Simulation summary

tetragonal AgCuZnGeSe₄ in No. 82 by PBEsol => c44 30.69 GPa, Poisson's ratio from the Hill-averaged bulk and shear moduli 0.341, longitudinal sound velocity v_l (polycrystalline) 4.086 km/s, S-wave velocity of the polycrystalline material 2.007 km/s, Θ_D (elastic) 236.7 K
rhombohedral NaInS₂ in No. 160 by PET-OMat-S (machine-learned potential) => c44 9.30 GPa, Poisson's ratio from the Hill-averaged bulk and shear moduli 0.316, longitudinal sound velocity v_l (polycrystalline) 4.335 km/s, S-wave velocity of the polycrystalline material 2.247 km/s, Θ_D (elastic) 267.5 K
tetragonal ZnSiN₂ in No. 122 by PET-OMAD-S (machine-learned potential) => c44 156.7 GPa, Poisson's ratio from the Hill-averaged bulk and shear moduli 0.268, longitudinal sound velocity v_l (polycrystalline) 8.431 km/s, S-wave velocity of the polycrystalline material 4.748 km/s, Θ_D (elastic) 724.2 K
Ru2PtGa4 in I4/mmm by PET-OMat-S (machine-learned potential) => c44 66.90 GPa, Poisson's ratio from the Hill-averaged bulk and shear moduli 0.330, longitudinal sound velocity v_l (polycrystalline) 4.703 km/s, S-wave velocity of the polycrystalline material 2.369 km/s, Θ_D (elastic) 315.5 K
rhombohedral Sc₂AsSe in No. 166 by MACE-MPA-0 (machine-learned potential) => c44 63.72 GPa, Poisson's ratio from the Hill-averaged bulk and shear moduli 0.212, longitudinal sound velocity v_l (polycrystalline) 5.336 km/s, S-wave velocity of the polycrystalline material 3.227 km/s, Θ_D (elastic) 387.0 K
hexagonal Y₂Ni₂GeSi in No. 187 by PET-OMat-S (machine-learned potential) => c44 51.31 GPa, Poisson's ratio from the Hill-averaged bulk and shear moduli 0.350, longitudinal sound velocity v_l (polycrystalline) 4.490 km/s, S-wave velocity of the polycrystalline material 2.155 km/s, Θ_D (elastic) 274.3 K
tetragonal MoNiSi₂ in No. 129 by PET-OMat-S (machine-learned potential) => c44 113.7 GPa, Poisson's ratio from the Hill-averaged bulk and shear moduli 0.288, longitudinal sound velocity v_l (polycrystalline) 6.765 km/s, S-wave velocity of the polycrystalline material 3.690 km/s, Θ_D (elastic) 519.1 K
trigonal MgZn₂S₂Te in No. 156 by PET-OMat-S (machine-learned potential) => c44 19.19 GPa, Poisson's ratio from the Hill-averaged bulk and shear moduli 0.314, longitudinal sound velocity v_l (polycrystalline) 4.548 km/s, S-wave velocity of the polycrystalline material 2.368 km/s, Θ_D (elastic) 272.6 K